Computed values

Compound  Symmetry  Case  Theory  Remark  Result  measured
purple plague (Al$_{2}$Au)  Fm-3m  -2% uniaxial strain parallel to [110]  DFT-r2SCAN  -  theoretical band gap 0.00 eV  unstrained Al2Au (Fm-3m): band gap 0 eV (a metal, no gap)
ordered Si$_{0.5}$Sn$_{0.5}$  P-3m1  -  DFT-HSE06  doubtful  theoretical band gap 0.90 eV  -
RbLiTiF6  P312  -  DFT-r2SCAN  -  heat of formation -3.53 eV per atom  -
TlHg$_{2}$LiTe$_{4}$  I-42m  -  SG4  -  bulk modulus 30 GPa  -
Zn$_{2}$CuBa  Cmcm  -  DFT-PBEsol  -  mean atomic volume 21.8 Å3/atom  -
HfMgTe$_{2}$  P6$_{3}$/mmc  -  PET-OMat-S (machine-learned potential)  -  elastic tensor component C$_{44}$ 41.88 GPa; ν$_{VRH}$ 0.283; longitudinal wave velocity of the polycrystalline aggregate 3.819 km/s; polycrystalline shear wave velocity 2.101 km/s; Debye characteristic temperature from elastic data 238.7 K  -
Al$_{3}$N$_{2}$As  R32  -  DFT-HSE06  -  theoretical band gap 2.62 eV  -
TiVS2Se2  P-6m2  -  rVV10  -  heat of formation -0.92 eV per atom  -